* tetragonal Au2AgSb2Sn [P-4m2, No. 115]: PET-OMat-S (machine-learned potential) single-crystal elastic constant C44 3.07 GPa, isotropic Poisson ratio (VRH) 0.465, aggregate compressional wave velocity V_P 2.797 km s⁻¹, transverse acoustic velocity v_T in polycrystalline form 0.712 km s⁻¹, Debye temperature from elastic wave velocities 82.92 K
* Ti5VC6 [P-3m1]: PET-OMat-S (machine-learned potential) single-crystal elastic constant C44 179.8 GPa, isotropic Poisson ratio (VRH) 0.226, aggregate compressional wave velocity V_P 9.751 km s⁻¹, transverse acoustic velocity v_T in polycrystalline form 5.800 km s⁻¹, Debye temperature from elastic wave velocities 887.9 K